With r2SCAN on r2SCAN+rVV10 geometries, we obtain for 2H-MoS2 (P63/mmc) with Os on 4.17% of the Mo sites (7.7×10²⁰ cm⁻³) (bulk layered crystal, periodic array of neutral dopants, at the undoped r2SCAN+rVV10 lattice, site symmetry mm2, no spin-orbit coupling) (remark: not checked against measurements) a shift on doping of the lowest level into which the conduction band edge splits of -0.183 eV, a spectral weight of the lowest level into which the conduction band edge splits of 16 %, a shift on doping of the second-lowest level into which the conduction band edge splits of -0.140 eV, a spectral weight of the second-lowest level into which the conduction band edge splits of 10 %, a shift on doping of the third-lowest level into which the conduction band edge splits of -0.006 eV and a spectral weight of the third-lowest level into which the conduction band edge splits of 57 %.
With r2SCAN, we obtain for a V_N–O complex near the Al2O3/GaN(0001) interface (6.2 Å into the GaN from interface 2, the N face, (000-1), of GaN against Al2O3) (remark: one site in one model; shallow levels aren't counted) a stable charge across the gap of GaN of 1 e.
Calculations on the gas-phase ion-pair formation e⁻ + CrO2(OEt)2 → CrO2(OEt)⁻ + OEt⁺ (rearranged) + e⁻ with PBE0-D3(BJ)//ωB97X-D3(BJ) (remark: not checked against measurements; the double hybrid and the other functionals disagree) yield a thermochemical threshold energy at 0 K of 6.68 eV.
With HSE06, we obtain for an O vacancy with 2 N in place of 2 O beside it near the interface of monoclinic HfO2(001) on amorphous SiO2 (0.2 Å into the monoclinic HfO2 from interface 1) (remark: one site in one model; the defect moves or rebonds away from this site; includes a wider rearrangement of the stack; this method missed its lab check) a transition level above valence band of monoclinic HfO2 (0/-2) of 4.78 eV.